First-principles data

| compound | space group | functional | theoretical VBM–CBM gap [eV] |
|---|---|---|---|
| Mg3SeS2 | Pm | r2SCAN+rVV10 | 3.60 |